When gallium diffusing by the vacancy mechanism in tungsten monocarbide (space group P$\bar{6}$m2) (C-site species + V_C pair, chemical-potential range cut off by elemental precipitation or spontaneous vacancies, stability against other compounds not imposed) is calculated with optB86b-vdW on r2SCAN geometries (remark: the same calculation in r2SCAN missed its lab check; diffusion in real samples may be far faster), the E$_{a}$ for diffusion, equilibrium c$_{v}$, W-rich is 4.98 eV and the E$_{a}$ for diffusion, equilibrium c$_{v}$, C-rich is 5.47 eV.
We ran optB86b-vdW on r2SCAN geometries on osmium diffusing by the vacancy mechanism in ruthenium monosilicide (space group Pm$\bar{3}$m) (Ru-site species + V_Ru pair, chemical-potential range cut off by elemental precipitation or spontaneous vacancies, stability against other compounds not imposed) (remark: the same calculation in r2SCAN missed its lab check; sensitive to the numerical settings; diffusion in real samples may be far faster) and found that its E$_{a}$ for diffusion, equilibrium c$_{v}$, Ru-rich is 5.61 eV and its E$_{a}$ for diffusion, equilibrium c$_{v}$, Si-rich is 5.01 eV.
When K migration by the vacancy mechanism in MoSi2 (space group I4/mmm) (on Si's site, paired with a vacancy of Si, rich limits set by the pure elements or spontaneous vacancies, ignoring other compounds) is calculated with PBEsol on r2SCAN geometries (remark: the same calculation in r2SCAN missed its lab check; may not be converged with the cell's size; diffusion in real samples may be far faster), the E$_{a}$ for diffusion, equilibrium c$_{v}$, Mo-rich is 1.99 eV and the E$_{a}$ for diffusion, equilibrium c$_{v}$, Si-rich is 2.90 eV.
When sodium diffusing by the vacancy mechanism in Al3 Ru2 (space group I4/mmm) (Al-site species + V_Al pair, chemical-potential range cut off by elemental precipitation or spontaneous vacancies, stability against other compounds not imposed) is calculated with RPBE on r2SCAN geometries (remark: the same calculation in r2SCAN missed its lab check; an upper bound; diffusion in real samples may be far faster), the E$_{a}$ for diffusion, equilibrium c$_{v}$, Ru-rich is 2.69 eV and the E$_{a}$ for diffusion, equilibrium c$_{v}$, Al-rich is 3.81 eV.
When cobalt diffusing by the vacancy mechanism in titanium monosilicide (space group Pnma) (Si-site substitution plus Si vacancy, b < c < a cell convention, element-rich limits at the elemental phases or spontaneous vacancy onset, ignoring other compounds) is calculated with r2SCAN (remark: this method missed its lab check; diffusion in real samples may be far faster), the E$_{a}$ for diffusion, equilibrium c$_{v}$, Ti-rich is 3.84 eV and the E$_{a}$ for diffusion, equilibrium c$_{v}$, Si-rich is 5.45 eV.
When Zr migration by the vacancy mechanism in RhAl (space group Pm-3m) (on Rh's site, paired with a vacancy of Rh, rich limits set by the pure elements or spontaneous vacancies, ignoring other compounds) is calculated with r2SCAN (remark: this method missed its lab check; may not be converged with the cell's size; an upper bound; diffusion in real samples may be far faster), the E$_{a}$ for diffusion, equilibrium c$_{v}$, Rh-rich is 5.30 eV and the E$_{a}$ for diffusion, equilibrium c$_{v}$, Al-rich is 3.52 eV.
We ran RPBE on r2SCAN geometries on tantalum diffusing by the vacancy mechanism in trinickel silicide (space group Pm$\bar{3}$m) (Ni-site species + V_Ni pair, chemical-potential range cut off by elemental precipitation or spontaneous vacancies, stability against other compounds not imposed) (remark: the same calculation in r2SCAN missed its lab check; an upper bound; diffusion in real samples may be far faster) and found that its E$_{a}$ for diffusion, equilibrium c$_{v}$, Ni-rich is 2.03 eV and its E$_{a}$ for diffusion, equilibrium c$_{v}$, Si-rich is 1.46 eV.
When iridium diffusing by the vacancy mechanism in niobium mononitride (space group P$\bar{6}$m2) (Nb-site species + V_Nb pair, chemical-potential range cut off by elemental precipitation or spontaneous vacancies, stability against other compounds not imposed) is calculated with optB86b-vdW on r2SCAN geometries (remark: the same calculation in r2SCAN missed its lab check; diffusion in real samples may be far faster), the E$_{a}$ for diffusion, equilibrium c$_{v}$, Nb-rich is 5.73 eV and the E$_{a}$ for diffusion, equilibrium c$_{v}$, N-rich is 3.06 eV.
When gallium diffusing by the vacancy mechanism in hafnium monocarbide (space group Fm$\bar{3}$m) (Hf-site species + V_Hf pair, chemical-potential range cut off by elemental precipitation or spontaneous vacancies, stability against other compounds not imposed) is calculated with PBEsol on r2SCAN geometries (remark: the same calculation in r2SCAN missed its lab check; a lower resting form isn't counted; a lower path may be missing; diffusion in real samples may be far faster), the E$_{a}$ for diffusion, equilibrium c$_{v}$, Hf-rich is 10.78 eV and the E$_{a}$ for diffusion, equilibrium c$_{v}$, C-rich is 9.57 eV.
When K migration by the vacancy mechanism in W (space group Pm-3n) (on W's site, paired with a vacancy of W) is calculated with optB86b-vdW on r2SCAN geometries (remark: the same calculation in r2SCAN missed its lab check on differences between solutes), the Q with thermal equilibrium vacancies is 5.20 eV and the activation energy for diffusion with a frozen-in vacancy concentration is 1.59 eV.
We ran r2SCAN on lanthanum diffusing by the vacancy mechanism in hafnium mononitride (space group Fm$\bar{3}$m) (Hf-site species + V_Hf pair, chemical-potential range cut off by elemental precipitation or spontaneous vacancies, stability against other compounds not imposed) (remark: this method missed its lab check; diffusion in real samples may be far faster) and found that its E$_{a}$ for diffusion, equilibrium c$_{v}$, Hf-rich is 5.31 eV and its E$_{a}$ for diffusion, equilibrium c$_{v}$, N-rich is 4.43 eV.
When Ni migration by the vacancy mechanism in Nb4N3 (space group I4/mmm) (on Nb's site, paired with a vacancy of Nb, rich limits set by the pure elements or spontaneous vacancies, ignoring other compounds) is calculated with RPBE on r2SCAN geometries (remark: the same calculation in r2SCAN missed its lab check; a lower path may be missing; diffusion in real samples may be far faster), the E$_{a}$ for diffusion, equilibrium c$_{v}$, Nb-rich is 4.11 eV and the E$_{a}$ for diffusion, equilibrium c$_{v}$, N-rich is 2.73 eV.